1. LaCu2BiO2Se2 [P4mm]: LC-ωPBE calculated band gap E<sub>g</sub> 5.45 eV
2. trigonal PtRh<sub>2</sub>Cu<sub>3</sub> [P3m1]: vdW-DF-C09 calculated band gap E<sub>g</sub> 0.00 eV
3. rhombohedral Bi<sub>2</sub>Ca<sub>3</sub>Ba<sub>3</sub>SbH<sub>3</sub> [R32], P = 2 GPa: HSE03 calculated band gap E<sub>g</sub> 0.96 eV
4. trigonal Zn<sub>2</sub>MgP<sub>2</sub> [P-3m1]: DD-RSH-CAM+SOC calculated band gap E<sub>g</sub> 1.28 eV
5. orthorhombic Ga<sub>2</sub>NSb [Pmc2<sub>1</sub>], uniaxially strained by +2.4% along [100], zero transverse strain: DFT-r2SCAN calculated band gap E<sub>g</sub> 0.00 eV
6. La2Pb2S3OCl2 [Pm]: DFT-r2SCAN calculated band gap E<sub>g</sub> 1.86 eV
7. beta-Ga<sub>2</sub>O<sub>3</sub>: DFT-r2SCAN calculated band gap E<sub>g</sub> 3.02 eV [measured: band gap = 5.0 eV (β)]
8. trigonal CrTaC [P3m1], biaxial ε<sub>∥</sub> = +1.5%, (11-20) plane: DFT-r2SCAN calculated band gap E<sub>g</sub> 0.00 eV
9. rhombohedral Pt<sub>3</sub>Ca<sub>2</sub>Si [R-3m]: HISS calculated band gap E<sub>g</sub> 0.00 eV
10. monoclinic Ni<sub>2</sub>CoAu<sub>3</sub>O<sub>6</sub> [C2/m]: HISS (remark: not the ground state) calculated band gap E<sub>g</sub> 0.00 eV
11. TiNbW2N4 [Pmm2]: DFT (LDA) calculated band gap E<sub>g</sub> 0.00 eV
12. hexagonal InV<sub>2</sub>C [P6<sub>3</sub>/mmc]: DFT-HSE06 calculated band gap E<sub>g</sub> 0.00 eV
13. cubic Ru<sub>2</sub>ZrSi [Fm-3m], P = 1.5 GPa: EV93 calculated band gap E<sub>g</sub> 0.32 eV
14. Mg2NiAg [P4/mmm]: HSE12s calculated band gap E<sub>g</sub> 0.00 eV
15. rhombohedral ordered MgS<sub>0.2</sub>Se<sub>0.2</sub>Te<sub>0.6</sub> [R3m]: DFT (LDA) calculated band gap E<sub>g</sub> 1.51 eV
16. cubic Ag<sub>2</sub>O [Fm-3m]: DFT-HSE06 calculated band gap E<sub>g</sub> 0.00 eV [measured: Ag2O (Pn-3m): band gap = 1.2 eV (approximate value)]